First-principles data

hexagonal WSiC2 in #186 | DFT (PBE) | density of states within about 0.2 eV of the Fermi level 0.455 states/eV per atom
B1 GeC, (001) surface plane, t_film = 4.3 Å | revPBE | work function 4.5 eV
hexagonal Ti4GaAlC2 in #187, neutral titanium antisite on the gallium site, 32-atom host supercell, chemical potentials taken from the elemental phases | DFT (PBE) | formation energy 1.6 eV
tetragonal GePb2 in #119, neutral vacant lead site (next to 4 Ge), 30-atom simulation cell | DFT (PBE) | density of states within about 0.4 eV of the Fermi level 0.451 states/eV per atom
monoclinic HfSi2N4 in #9 | SevenNet-l3i5 (machine-learned potential) | formation energy -1.1 eV/atom
InGaSe2, neutral vacant selenium site (next to 3 Ga) in a sheet, supercell of 36 atoms at an in-plane biaxial strain of +2%, chemical potentials of the pure elements | PET-OMat-S+D3(BJ) (machine-learned potential) | formation energy 2.9 eV
orthorhombic Y2HfO5 in #63, (001) surface plane, t_film = 16.3 Å | HSE06@PBE | ionization energy 5.6 eV
monoclinic Ge3SiO8 in #10 | r²SCANh | theoretical widest gap near the Fermi level 3.542 eV | theoretical gap between filled and empty levels 3.542 eV
Sb4Se5S, 2D sheet | PBEsol+D3(BJ) | electron affinity 4.6 eV
HfTiSi4 in Amm2 | DFT (PBEsol) | density of states within about 0.2 eV of the Fermi level 0.227 states/eV per atom
hexagonal CdZn2O3 in #186, arsenic replacing oxygen (next to 3 Cd and 1 Zn), 1 of 18 replaced | r2SCAN meta-GGA (remark: doubtful: the moment doesn't fit the electron count, so bands are partly filled on this k-mesh) | net spin moment of the cell 1.124 μB | largest spin moment on one atom 0.367 μB
monoclinic BiCl in #12 | DFT-LDA | theoretical widest gap near the Fermi level 0.347 eV | theoretical gap between filled and empty levels 0.347 eV
alpha-PbO, 2D sheet, 2-layer stack | r²SCAN+rVV10 | ionization energy 4.5 eV
orthorhombic Co2NiSi6 in #71, (100) surface plane, t_film = 7.6 Å | r2SCAN meta-GGA (remark: doubtful: it includes the strain energy of another functional's geometry) | surface energy 1.9 J/m2
monoclinic SiGe in #8, neutral vacant silicon site (next to 2 Ge and 2 Si), 36-atom simulation cell | DFT (PBE) (remark: doubtful) | net spin moment of the cell 0.245 μB | largest spin moment on one atom 0.025 μB
tetragonal Ga3AsSb2 in #119, neutral vacant arsenic site, 30-atom host supercell, chemical potentials taken from the elemental phases | PET-OMat-S (machine-learned potential) | formation energy 2.9 eV
trigonal SnSi2Ge3 in #156, (11-20) surface plane, 4.1-Å-thick slab passivated with hydrogen | DFT (PBE) | ionization energy 5.0 eV
rhombohedral Ga4AlN3P2 in #160 | r2SCAN meta-GGA (remark: doubtful: it includes the strain energy of another functional's geometry) | formation energy -0.5 eV/atom
trigonal Mo2Ta2CN3 in #156, neutral vacant tantalum site (next to 6 N), 32-atom host supercell, chemical potentials taken from the elemental phases | PET-MAD-S 1.6 (machine-learned potential) | formation energy 3.1 eV
C15 CaAl2, gallium replacing aluminum, 1 of 16 replaced | LAK | density of states within about 0.4 eV of the Fermi level 0.462 states/eV per atom
body-centered cubic Nb, (110) surface plane, t_film = 9.4 Å | PW91 (remark: doubtful: it includes the strain energy of another functional's geometry) | surface energy 2.0 J/m2; vs lab value: Nb (Im-3m): mean surface energy = 2.21 J/m² (at melting point, in vacuum, zero creep)
TaSnTe4 in P2/m | PBE+D3(BJ) | volume 29 Å³/atom
tetragonal SnPbGe2Se4 in #123 | DFT (PBEsol) | elastic Debye temperature 268.8 K
monoclinic FeNi4 in #12, cobalt replacing nickel, 1 of 24 replaced | r2SCAN meta-GGA (remark: doubtful: it includes the strain energy of another functional's geometry) | substitution energy 0.0 eV
tetragonal PtCoAl in #107, (100) surface plane, t_film = 4.1 Å | DFT (PBEsol) | work function 4.6 eV
In2Al2PAs3 in Cm, (010) surface, 6.2 Å film | PET-MAD-S 1.6+D3(BJ) (machine-learned potential) | surface energy 0.9 J/m2
hexagonal Hf5Si3 in #193, neutral hydrogen at an interstitial site, Si-rich environment, 32 atoms per supercell | PET-OMat-S (machine-learned potential) | formation energy -0.6 eV
6R-CaGe2 in #166, neutral native calcium interstitial, 24-atom simulation cell | r2SCAN meta-GGA | largest shift of a host atom 0.301 Å
beta-Ge3N4, neutral vacant nitrogen site (site 2 of 2), N-rich environment, 28 atoms per supercell | MACE-MPA-0 (machine-learned potential) | formation energy 1.9 eV
Mn3Sn in P63/mmc, (0001) surface, 4.2 Å film | RPBE | density of states within about 0.2 eV of the Fermi level 1.187 states/eV per atom | spin polarisation near the Fermi level 10.54 % | largest spin moment on one atom 3.114 μB
monoclinic BaNi2As2 in #12, (001) surface plane, t_film = 11.9 Å | DFT (PBE) | density of states within about 0.2 eV of the Fermi level 0.683 states/eV per atom
trigonal Ti2C in #166, (11-20) surface plane, t_film = 7.7 Å | DFT (PBE) | surface energy 2.9 J/m2